Computed values

- CSi7 [P-4m2], -1.5% uniaxial deformation along [110]: MEAM (force field) V/N 17.4 Å3/atom
- VWTa2Te8 [P3m1]: rev-vdW-DF2 V/N 26.1 Å3/atom
- AlCuZr [Imma]: LDA density of states within about 0.2 eV of the Fermi energy 1.148 states/eV per atom
- stannite-type CuMn2InSe4 [I-42m], +0.5% uniaxial strain along [110]: HSE V/N 25.4 Å3/atom